{"formula": "interstitial hydrogen close to the interface between pseudomorphic In0.5Ga0.5As and InP(001)", "case": "7.0 Å into the InP from interface 1, bonded to 1 P at charge +1, bonded to 1 In at charge -1", "xc": "HSE", "remark": "one site in one model; this method missed its lab check", "isotropic In-115 hyperfine coupling of the atom with the most spin (charge state 0) [MHz]": 3614.8}
{"formula": "H interstitial in the interfacial region of Al2O3 on In-terminated (001) InP", "case": "0.3 Å into the InP from interface 2, the lower cation-terminated (001) face of InP against Al2O3, bonded to 1 O at charge +1, bonded to 1 O at charge -1", "xc": "HSE", "remark": "one site in one model; the H stays a proton, with its electrons on the stack's own atoms; this method missed its lab check", "isotropic In-115 hyperfine coupling of the atom with the most spin (charge state 0) [MHz]": 6487.8}